Q: What does HSE06 give for Cd on Ga's site next to Fe on Ga's site in wurtzite GaN [P63mc] (in its lowest form at each charge) (remark: not checked against measurements)?
A: The lowest principal value of the elastic dipole (positive if it expands the crystal) (charge -1, Fermi level at the valence band top) is 11.3 eV, the middle principal value of the elastic dipole (positive if it expands the crystal) (charge -1, Fermi level at the valence band top) is 11.4 eV and the highest principal value of the elastic dipole (positive if it expands the crystal) (charge -1, Fermi level at the valence band top) is 12.6 eV.